formula; symmetry; method; result
PdZr3S6; P31m, No. 157; DFT-HSE06; theoretical direct gap Eg^dir 1.56 eV
BiScKr2F6; Fm-3m, No. 225; DFT-HSE06; theoretical direct gap Eg^dir 7.14 eV
NaBiF4; P3; DFT-r2SCAN; theoretical direct gap Eg^dir 5.76 eV
LiCu2NbS4; P-42m, No. 111; DFT-HSE06; theoretical direct gap Eg^dir 2.76 eV
LiBH4; I-4, No. 82; r²SCAN+rVV10; theoretical direct gap Eg^dir 7.45 eV
(NO)(BrF4); I4cm; DFT-HSE06; theoretical direct gap Eg^dir 3.28 eV
K2MgTa2O7; R-3m, No. 166; DFT-HSE06; "theoretical direct gap Eg^dir 5.06 eV; ρ 4.09 g/cc; signed distance to the hull of all other phases (positive above) 175 meV atom⁻¹"
double perovskite Cs2NaYCl6; -; DFT-r2SCAN; theoretical direct gap Eg^dir 5.63 eV
Li6HfTi2N6; P-3, No. 147; DFT-HSE06; theoretical direct gap Eg^dir 3.35 eV
YAl3C3; R3m, No. 160; DFT-HSE06; theoretical direct gap Eg^dir 1.93 eV
Na6PbO5; I4mm, No. 107; DFT-r2SCAN; theoretical direct gap Eg^dir 1.76 eV
NaInSiO4; Pnma, No. 62; DFT-HSE06; theoretical direct gap Eg^dir 4.81 eV
CaB8O6; P-3, No. 147; DFT-r2SCAN; theoretical direct gap Eg^dir 2.91 eV
InSBr; Pmmn, No. 59; DFT-HSE06; theoretical direct gap Eg^dir 2.63 eV
AuPO4; C2/c; DFT-HSE06; theoretical direct gap Eg^dir 3.67 eV
AgBiF4; R-3m, No. 166; DFT-HSE06; theoretical direct gap Eg^dir 4.37 eV